Simulation summary

crystal & case & method & remark & per-cell infrared absorption intensity for light polarized normal to the surface [km/mol] \\
\hline
(101) surface of α-cristobalite SiO$_{2}$ with 4.9 Q³ silanols/nm² & band of the symmetric C-H stretch of CH2 bonded to C and N (mixed with the symmetric C-H stretch of CH3 bonded to C; 2 modes per cell) at the reacting site after the step O-SiMe3* + SiH2(NEt2)2 → O-SiH2(NEt2)* + SiMe3(NEt2) (earlier: SiMe3(NMe2) binds at O-H and loses NMe2 as HNMe2), cell area 1.6 nm² & r2SCAN+rVV10 & not checked against measurements; the product may have lower forms & 22 \\